Formula & System & Theory & Remark & EA (Arrhenius) for volatile product desorption at 400 °C [eV] & log10(A_des / s⁻¹) for the gaseous product at 400 °C & log10 of the desorption rate constant of the gaseous product in s⁻¹ at 400 °C \\
\hline
amorphous Al₂O₃ surface with an OH density of 7.2 nm⁻² & reaction O-H* + MoO2Cl2 → O-MoO2Cl* + HCl at a full inhibitor layer of butylamine (bound by BuNH2 + OH* → C4H10N* + H2O; 3.6 per nm²), less one molecule per cell,, 1.11 nm² surface unit cell, gas-phase pressure of 10 Pa & transition-state theory on r²SCAN+rVV10 & not checked against measurements; one patch of a glass that a learned potential made; the separated products may be too high; the slab has a lower form; with estimated vibrations & 0.67 & 15.7 & 10.7 \\